Computed values

When ordered ZrSe<sub>0.5</sub>S<sub>0.5</sub> in Pc is calculated with DFT-LDA (remark: doubtful: it includes the strain energy of another functional's geometry), the mixing energy relative to ZrS and ZrSe in the I41md structure is 25.48 meV/atom.
We ran r2SCAN meta-GGA on Ti<sub>3</sub>Ta<sub>2</sub>Ru<sub>4</sub>Co in P4mm and found that its lattice parameter along the a axis is 3.056 Å, its cell parameter along the c axis is 15.67 Å, its ρ is 11.00 g/cc, its average nearest-neighbor distance is 2.654 Å and its smallest interatomic separation is 2.587 Å.
When niobium replacing vanadium (site 2 of 3) in V<sub>3</sub>RuNi<sub>3</sub>Si<sub>5</sub> in R3m (1 in 9) is calculated with GGA-PBEsol, the near-Fermi-level density of states (DOS, window half-width ≈ 0.4 eV) is 0.639 states/eV per atom, the total spin moment m<sub>s</sub> of the cell is 0.000 Bohr magnetons and the maximum local spin moment is 0.000 Bohr magnetons.
When Mg<sub>2</sub>HgO<sub>3</sub> in C2/m is calculated with r2SCAN+D3(BJ), the formation energy per atom is -2.00 eV atom⁻¹.
We ran DFT-LDA on the (010) face of K<sub>2</sub>HgTe<sub>2</sub> in C2/m (14.1 Å film) and found that its conduction band minimum below the vacuum level is 3.43 eV.
We ran HSE06 hybrid DFT on sulfur replacing bromine (site 2 of 2) in ScTl<sub>2</sub>InBr<sub>6</sub> in R3 (1 in 18) (remark: doubtful: a label or description may not fit the structure that was computed) and found that its average distance from the dopant atom to the nearest neighboring atom is 2.484 Å.
We ran GGA-PBEsol on Sb substituting for Sn in Pd5SnP in P4/mmm (1 in 4) and found that its near-Fermi-level density of states (DOS, window half-width ≈ 0.4 eV) is 0.429 states/eV per atom.
When the (10-10) face of RhCu<sub>5</sub> in R32 (3.8 Å film) is calculated with r2SCAN+SOC, the work function is 4.59 eV.
We ran PBEsol+D3(BJ) on the (11-20) face of ordered Mg<sub>0.5</sub>Hg<sub>0.25</sub>Zn<sub>0.25</sub>S in P3m1 (8.0 Å film) and found that its ionization energy is 6.11 eV.
We ran DFT-LDA on the (001) face of Sc<sub>2</sub>SbSe in Pmmn (20.7 Å film) (remark: doubtful: it includes the strain energy of another functional's geometry) and found that its surface energy per unit area is 1.15 J m-2.
We ran r2SCAN+SOC on the neutral nitrogen interstitial in MgHf<sub>4</sub>Zr<sub>5</sub> in P4/mmm (40-atom cell) and found that its near-Fermi-level density of states (DOS, window half-width ≈ 0.4 eV) is 1.120 states/eV per atom.
When the (101) face of AgAl<sub>3</sub> in P4/nmm (11.3 Å film) is calculated with HLE17, the work function is 4.85 eV.